First-principles data

MnFe7 (I4/mmm) by r²SCAN => log-log slope of magnetic moment versus volume 0.46, bulk modulus B 165 GPa
Tutton salt K2Mg(SeO4)2·6H2O by r2SCAN shifted to the HSE06 gap => refractive index n for 589 nm light polarised nearly normal to the b–c plane 1.54, RI at 589 nm (along b) 1.54, refractive index at 589 nm at 3° to the c axis 1.55
K2NaMnO4 (Fddd) by r2SCAN+U => electron band mass 17.00 m_0
Ba2Pd4InBi3 (P-4m2) by r2SCAN+rVV10 => plasma frequency ω_p 3.95 eV, Fermi-surface rms average of v_F 5.23 ×10⁵ m/s, λ × ρ_0 17.4 ×10⁻¹⁶ Ω m², min. plasma freq. 2.40 eV, largest intraband plasma frequency 4.53 eV, best-axis ρλ 13.4 ×10⁻¹⁶ Ω m²
BaCu4VO(PO4)4 (P42_12) by HSE => largest absolute integrated magnetization in any Cu atomic sphere 0.76 μ_B, largest absolute integrated magnetization in any V atomic sphere 0.72 μ_B
TlP2IO8 (C2/m) by HSE => theoretical lowest direct bandgap 3.61 eV, theoretical fundamental gap including spin–orbit effects 3.25 eV, theoretical minimum direct band gap with spin-orbit coupling 3.27 eV
Cs3Cr2O8H (C2/m) by r2SCAN shifted to the HSE06 gap => RI (long-wavelength limit) 1.84, optical permittivity ε_opt 3.40, real refractive index (589 nm) 1.90, Δn (long-wavelength limit) 0.111, birefringence Δn at 589 nm 0.122, Abbe no. 21
ordered Hf0.5Ti0.5RhBi (Pm) by r²SCAN => Hf 5d PDOS per atom integrated over occupied states 2.9, DOS-weighted average of E − E_VBM over occupied Hf 5d states -2.37 eV, Ti 3d PDOS per atom integrated over occupied states 2.8, DOS-weighted average of E − E_VBM over occupied Ti 3d states -1.65 eV, Rh 4d PDOS per atom integrated over occupied states 8.4, DOS-weighted average of E − E_VBM over occupied Rh 4d states -2.84 eV
Tl2CeAg2Te4 (C2/m) by r2SCAN+rVV10 => electron DOS mass m_de 22 m_0, conduction band effective density of states N_c at room temperature 2.5e+21 cm^-3, CB1–CB2 separation 0.01 eV, hole effective mass m_h* 0.77 m_0, m_h* (DOS) 1.2 m_0, valence-band effective DOS at room temperature 3.4e+19 cm^-3
K2EuCuCl6 (I4/mmm) by HSE => theoretical bandgap 0.00 eV
CoSnS (P2_1/c) by r²SCAN => electron DOS mass m_de 3.3 m_0, conduction band effective density of states N_c at room temperature 1.5e+20 cm^-3, CB1–CB2 separation 0.25 eV, hole effective mass m_h* 0.42 m_0, m_h* (DOS) 0.63 m_0, valence-band effective DOS at room temperature 1.3e+19 cm^-3
trigonal Bi2Ge2Te5 by r2SCAN+rVV10 => Bi 6s contribution to N(E_F) in states per eV per Bi atom 0.00, Bi 6p contribution to N(E_F) in states per eV per Bi atom 0.11, Ge 4s contribution to N(E_F) in states per eV per Ge atom 0.011, Ge 4p contribution to N(E_F) in states per eV per Ge atom 0.033, Te 5s contribution to N(E_F) in states per eV per Te atom 0.010, Te 5p contribution to N(E_F) in states per eV per Te atom 0.032
Y2Pd2B2CN (P4mm) by r²SCAN => ratio of absorption cross-section to particle volume for a small sphere suspended in water at wavelengths of 400 to 700 nm 16 μm²/μm³, ratio of absorption cross-section to particle volume for a small sphere suspended in water at wavelengths of 700 to 1350 nm 15 μm²/μm³
pre-perovskite PbTiO3 (I4/m) by r²SCAN => effective hole mass parallel to the ab plane 0.98 m_0, effective hole mass along the crystallographic c axis 2.3 m_0
Fe2RhO6 (P42/mnm) by r2SCAN+U => net magnetization 0.89 T, spin polarization of the density of states at the Fermi level 100 %
C5H3NO3S (Pna2_1) by r2SCAN+rVV10 => electron DOS mass m_de 11 m_0, conduction band effective density of states N_c at room temperature 8.8e+20 cm^-3, CB1–CB2 separation 0.00 eV, hole effective mass m_h* 6.8 m_0, m_h* (DOS) 5.1 m_0, valence-band effective DOS at room temperature 2.9e+20 cm^-3